Computed values

| Crystal | System | Method | Remark | ¹⁷O quadrupole coupling C_Q (eQV_zz/h) [MHz] |
|---|---|---|---|---|
| amorphous InGaZnO4 of low density (4.75 g/cm³) | O atom (bonded to 1 In and 3 Zn; 2.89 Å from the defect) at interstitial H (charge -1; as a hydroxyl; nearest metals Zn at 2.4 Å, Zn at 2.4 Å, Zn at 2.5 Å, Zn at 2.5 Å and Ga at 2.6 Å) | LAK on r2SCAN geometries | such values missed their lab check; a learned potential made the glass; it may ionize in a larger cell; metals trap two of the electrons, and in HSE06 such forms are almost never as stable as charge +1 | 0.90 |